Computed values

Task: estimate the r2SCAN+rVV10 result for the reaction O-H* + SiHCl3 → O-SiHCl2* + HCl on methylated amorphous SiO2 (a model of SiOCH), with 2.8 Si-CH3 and 1.4 OH per nm² (1.45 nm² cell) (remark: one patch of a glass that a learned potential made; the slab may have a lower form).
Answer: QTAIM charge of the reacting O atom at the transition state -1.56 e, QTAIM charge of the reacting H atom at the transition state 0.64 e, QTAIM charge of the reacting Si atom at the transition state 2.98 e and QTAIM charge of the reacting Cl atom at the transition state -0.72 e